First-principles data

rev-vdW-DF2 run on PtWS2Te2 in No. 156 finished: density of states within about 0.2 eV of the Fermi level = 0.510 states/eV per atom